crystal  case  functional  remark  lower end of the band's harmonic frequency range [cm-1]  highest harmonic frequency in the band [cm-1]
low-cristobalite SiO2(101) (single-silanol coverage: 4.9 nm⁻²)  band of the umbrella of CH3 bonded to C (6 modes per cell) at the reacting site after the step O-H* + Hf(OiPr)4 → O-Hf(OiPr)3* + iPrOH, computational cell 1.6 nm² in area  r2SCAN+rVV10  such values missed their lab check in r2SCAN+rVV10; the product may have lower forms  1378  1398